Calculated properties

hydroxylated α-Al2O3(0001) surface with 15.3 bridging OH groups per nm², surface O atom (bonded to H and 2 Al, and to Ga of the adsorbate; donating 2 H bonds to O; 0.2 Å above the adsorbate-free surface's top heavy atom) beside intact adsorbed GaCl3, coverage = 0.73/nm2 | r2SCAN ΔSCF on r2SCAN+rVV10 geometries (remark: its lab check passed, but had no case like this) | O 1s core ionization energy (relative to the vacuum level of the surface with no adsorbate, calibrated using one experimental peak): 536.70 eV | ΔBE(O 1s) vs. the substrate peak: 2.46 eV | initial-state component of the O 1s binding energy shift with respect to the substrate line: 2.27 eV | relaxation contribution to the O 1s chemical shift with respect to the substrate peak: 0.19 eV
α-cristobalite SiO2(101) with 2.4 OSiMe3 and 2.4 OH per nm², O atom (in a molecule with no bond to the surface; bonded to H and C; accepting an H bond from O, donating an H bond to O) of intact adsorbed EtOH, coverage 0.61 per nm² | r2SCAN ΔSCF on r2SCAN+rVV10 geometries (remark: its lab check passed, but had no case like this; one of several forms of this termination) | O 1s core ionization energy (relative to the vacuum level of the surface with no adsorbate, calibrated using one experimental peak): 537.55 eV | ΔBE(O 1s) vs. the substrate peak: 0.28 eV | initial-state component of the O 1s binding energy shift with respect to the substrate line: 0.07 eV | relaxation contribution to the O 1s chemical shift with respect to the substrate peak: 0.21 eV